Computed values

## orthorhombic lanthanum palladium oxide (La2PdO4) (space group Cmce)
r²SCAN results
formation enthalpy: -2.85 eV per atom

## tetragonal intermetallic CoIr (space group I4_1/amd)
r²SCAN results
formation enthalpy: 0.06 eV per atom